transition-state theory on r2SCAN+rVV10 predicts that a single Cu adatom on Ru(0001) under 1.5% of biaxial tension (remark: not checked against measurements; only a scale, as the barrier is under 3 kT) has a Γ$_{hop}$ per path in the easiest direction at 400 °C of 2e+11 s⁻¹. transition-state theory on r2SCAN+rVV10 with PBEsol's prefactor predicts that a single Ru adatom on Cu(111) with Co in a quarter of its top layer (remark: not checked against measurements; a lower route may have been missed; the added element's arrangement is assumed) has a Γ$_{hop}$ per path in the easiest direction at 25 °C of 150 s⁻¹, a Γ$_{hop}$ per path in the easiest direction at 100 °C of 16000 s⁻¹, a Γ$_{hop}$ per path in the easiest direction at 250 °C of 3e+06 s⁻¹ and a Γ$_{hop}$ per path in the easiest direction at 400 °C of 5.5e+07 s⁻¹.